Simulation summary

Compound & Symmetry & System & Functional & Remark & Total energy minus that of the R3 configuration in which 54% of pairs are unlike [meV/atom] \\
\hline
InGa$_2$AlO$_6$ & R3, No. 146 & R3 chemical order, 46% hetero-pairs & DFT-r2SCAN & doubtful: it includes the strain energy of another functional's geometry & 10.14 \\